Computed values

[r2SCAN] Zn₂GeTe₄ (space group I-42m), +1.5% [100] uniaxial strain, lateral dimensions fixed: lowest ω_opt(Γ) (< 0 if imaginary) = 55.78 1/cm
[r2SCAN+D3(BJ)] Mg₂GaPN₄ (space group Pmn2₁), ε_biax = +0.8% in the (001) plane: lowest ω_opt(Γ) (< 0 if imaginary) = 155.2 1/cm, average electronic part of the relative permittivity = 4.363, n_avg (long-wavelength limit, mean over directions) = 2.089
[HSE06] MgCd4O5 (space group I4/m) (remark: without LO-TO splitting): top zone-centre optical mode = 447 1/cm
[PBEsol] ordered CdS₀.₆Te₀.₄ (space group C2): m_h* (harmonic average over directions) = 0.207 m0, Voigt–Reuss–Hill shear modulus = 15.98 GPa, Hill Young's modulus E_H = 43.47 GPa, maximum phonon frequency at Γ (simulation cell) = 277.5 1/cm, Hill-averaged Poisson ratio = 0.360, polycrystalline P-wave velocity = 3.682 km s⁻¹
[TASK] La₃Y₃Au₄Zn₂ (space group I4/mmm): calculated energy gap = 0.00 eV
[PBEsol] ordered Ca₂SiSe₃.₅S₀.₅ (space group Pm), ε_biax = +0.8% in the (100) plane (remark: without LO-TO splitting): top zone-centre optical mode = 471 1/cm
[r2SCAN+SOC] AuAlTe₂ (space group I-42d): m_e* = 0.07 m0
[r2SCAN] ordered HgS₀.₆₂₅Te₀.₃₇₅ (space group P3m1): lowest ω_opt(Γ) (< 0 if imaginary) = 11.68 1/cm
[vdW-DF3-opt2] ordered TiSi₀.₅Ge₁.₅ (space group C2) (remark: doubtful: it includes the strain energy of another functional's geometry): ΔE_f = -0.47 eV/atom
[r2SCAN] NiCu₂ (space group P-3m1): ΔE_f = 0.02 eV/atom
[r2SCAN+D3(BJ)] Zr2Ti2PdPt3Si4 (space group Fmm2): m_h* (harmonic average over directions) = 0.607 m0, mixing energy relative to ZrTiPt₂Si₂ and ZrTiPd₂Si₂ in the P-4m2 structure = 0.431 meV atom⁻¹
[rVV10] BiAs₃S₂Te₄ (space group R3m), at the lattice parameters of BiSb₃S₂Te₄: lowest ω_opt(Γ) (< 0 if imaginary) = -113.8 1/cm
[r2SCAN] W (space group Pm-3n), +1% uniaxial strain along [110], other dimensions held: electronic DOS in a window of about ±0.2 eV centered on the Fermi energy = 0.289 states/eV per atom, elastic strain energy = 2.493 meV atom⁻¹, uniaxial stress (+ tensile, − compressive) = 4.845 GPa
[r2SCAN] BeZn₃S₄ (space group P-43m), +0.8% strain applied along the [001] axis: mass per unit volume = 3.797 g/cm^3, ⟨d_NN⟩ = 2.215 Å, shortest center-to-vertex distance in the S coordination polyhedron = 2.148 Å, longest S–X distance (X = first-shell neighbor) = 2.327 Å, strain averaged over the two transverse directions = -0.281 %
[HSE06] FeCo₄Ni (space group P3m1): electronic DOS in a window of about ±0.2 eV centered on the Fermi energy = 0.437 states/eV per atom, spin polarisation near the Fermi level = -50.01 %, largest local spin magnetic moment μ_spin = 3.114 μ_B
[evGW0@PBEsol] titanium orthosilicate (space group Pmc2₁): calculated energy gap = 5.60 eV